Simulation summary

HISS predicts that a substitutional Na impurity at the Li site in a sheet of PdLi₂I₆ (1 out of 8) has a theoretical widest band gap in the vicinity of the Fermi level of 1.681 eV and a theoretical energy of the lowest unoccupied state relative to the highest occupied state of 1.681 eV.
MS1 predicts that a neutral P-on-In antisite in InPO₄ [I4̄] (30-site supercell) has a theoretical widest band gap in the vicinity of the Fermi level of 3.453 eV and a theoretical energy of the lowest unoccupied state relative to the highest occupied state of 3.453 eV. Experiment gives undoped InPO4 (orthorhombic, Cmcm) a band gap of 4.5 eV.
DSH predicts that a neutral Rb-on-Cs antisite in GaRbCs₂F₆ [Fm3̄m] (40-site supercell) has a theoretical widest band gap in the vicinity of the Fermi level of 12.22 eV and a theoretical energy of the lowest unoccupied state relative to the highest occupied state of 12.22 eV.
DD-r²SCANH gives a substitutional Sb impurity at the Se site in plumboselite (Pb₃SeO₅) (1 out of 4) a theoretical widest band gap in the vicinity of the Fermi level of 2.406 eV, a theoretical energy of the lowest unoccupied state relative to the highest occupied state of 1.532 eV, a total spin moment per cell of 1 Bohr magnetons and a max. atomic spin moment ms of 0.226 Bohr magnetons.
mBJ predicts that chalcopyrite AlCuS₂ has a theoretical widest band gap in the vicinity of the Fermi level of 2.558 eV and a theoretical energy of the lowest unoccupied state relative to the highest occupied state of 2.558 eV. In the lab, it shows a band gap of 3.49 eV (chalcopyrite, 300 K, direct, electroreflectance).
LDA gives a neutral W-on-Mo antisite (site 1 of 2) in ordered W₀.₂₅Mo₀.₇₅Se₂ [Imm2] (24-site supercell) a theoretical widest band gap in the vicinity of the Fermi level of 0.862 eV and a theoretical energy of the lowest unoccupied state relative to the highest occupied state of 0.862 eV.
HSEsol gives a substitutional P impurity at the N site in AgH₃NBr [P2₁/m] (1 out of 12) a theoretical widest band gap in the vicinity of the Fermi level of 3.403 eV and a theoretical energy of the lowest unoccupied state relative to the highest occupied state of 3.403 eV.
HSE06+D3(BJ) predicts that a substitutional Cd impurity at the Zr site in ZrS₃ [P2₁/m] (1 out of 8) has a theoretical widest band gap in the vicinity of the Fermi level of 1.244 eV and a theoretical energy of the lowest unoccupied state relative to the highest occupied state of 0.361 eV. Measurements on undoped ZrS3 (monoclinic, P21/m) find an optical gap of 2.17 eV (single crystal, optical transmission).
HSE06 predicts that a neutral missing I atom (5-fold site) in MgLi₂I₄ [Cmmm] (42-site supercell) has a theoretical widest band gap in the vicinity of the Fermi level of 2.800 eV, a theoretical energy of the lowest unoccupied state relative to the highest occupied state of 1.223 eV, a total spin moment per cell of 1 Bohr magnetons and a max. atomic spin moment ms of 0.088 Bohr magnetons.
HSE06 predicts that ordered Mg₀.₃₇₅Cd₀.₆₂₅Te [Pm] has a theoretical widest band gap in the vicinity of the Fermi level of 2.019 eV and a theoretical energy of the lowest unoccupied state relative to the highest occupied state of 2.019 eV.
HSE06 gives a substitutional Sr impurity at the Ba site in Cu₂BaO₂ [I4₁/amd] (1 out of 6) a theoretical widest band gap in the vicinity of the Fermi level of 2.674 eV and a theoretical energy of the lowest unoccupied state relative to the highest occupied state of 2.674 eV.
RS-DDH gives a neutral missing Sc atom (site 3 of 4) in ordered Sc₀.₆₂₅Al₀.₃₇₅N [P4mm] (32-site supercell) a theoretical widest band gap in the vicinity of the Fermi level of 0.729 eV and a theoretical energy of the lowest unoccupied state relative to the highest occupied state of 0.000 eV.
RS-DDH gives a neutral S vacancy (site 3 of 3) in HgZn3S3Te [Cm] (32-atom cell) a theoretical widest band gap in the vicinity of the Fermi level of 1.115 eV and a theoretical energy of the lowest unoccupied state relative to the highest occupied state of 1.115 eV.
r²SCAN50 predicts that GaIn₆PAs₆ [P1] has a theoretical widest band gap in the vicinity of the Fermi level of 2.368 eV and a theoretical energy of the lowest unoccupied state relative to the highest occupied state of 2.368 eV.
vdW-DF-cx predicts that Se [P2₁2₁2₁] has a theoretical widest band gap in the vicinity of the Fermi level of 1.411 eV and a theoretical energy of the lowest unoccupied state relative to the highest occupied state of 1.411 eV. As measured, Se (trigonal, P3121) has a band gap of 1.87 eV.
evGW0@r²SCAN gives PtHf₃S₄Se₄ [Cm] a theoretical widest band gap in the vicinity of the Fermi level of 1.396 eV and a theoretical energy of the lowest unoccupied state relative to the highest occupied state of 1.396 eV.